Within OFR2, FeRb₂Se₂O₆ [R-3m, no. 166] (cell parameters taken from K₂FeSe₂O₆) is found to have a net spin moment of 0.4 Bohr magnetons per atom. Fe₂PdPt₆ intermetallic [C2/m, no. 12] was studied in SevenNet-0 (machine-learned potential), where its arithmetic mean of the Voigt and Reuss shear moduli equals 48.99 GPa, its modulus of elasticity (Hill average) equals 136.2 GPa, its ν_VRH equals 0.391, its longitudinal sound velocity v_l (polycrystalline) equals 3.965 km s⁻¹, its polycrystalline shear wave velocity equals 1.680 km s⁻¹ and its elastic-constant Debye temperature T_D equals 230.5 K.